We ran hybrid DFT (HSE06) on a (001)-oriented Lu2Te3 surface (Fddd, no. 70) (18.9 Å film) and found that its computed smallest direct gap is 1.561 eV.
We ran N12-SX on a (11-20)-oriented ScKSe2 surface (P-3m1, no. 164) (13.7 Å film) and found that its computed smallest direct gap is 2.437 eV.